DFT results

C₁₂H₂₂Er₂O₂₃ (No. 1) | r2SCAN+rVV10 | elastic shear modulus 17.4 GPa | Young's modulus 45.5 GPa | ν 0.31 | volumetric mass density 2.72 g/cm3 | B 37.8 GPa | universal anisotropy index A^U 0.65
C12H8Cl3NO2S (P-1) | r2SCAN+rVV10 | nearest-neighbour H–N distance 1.02 Å | nearest-neighbour C–H distance 1.08 Å | first-neighbor distance r(C–C) 1.38 Å | nearest-neighbour O–S distance 1.43 Å | nearest-neighbour C–Cl distance 1.73 Å
DyMn₂O₅ (No. 55) | r2SCAN+U | m_e* along c 1.8 m0 | electron effective mass m_e* along the b direction 21 m0 | electron effective mass along a 27 m0
Al₃NiPd₂ (No. 123) | r²SCAN | imaginary dielectric function ε_2 (interband only) at 0.5 eV 27 | imaginary dielectric function ε_2 (interband only) at 0.75 eV 7.1 | imaginary dielectric function ε_2 (interband only) at 1 eV 2.6 | imaginary dielectric function ε_2 (interband only) at 1.25 eV 1.5 | imaginary dielectric function ε_2 (interband only) at 1.5 eV 1.3 | imaginary dielectric function ε_2 (interband only) at 2 eV 3.3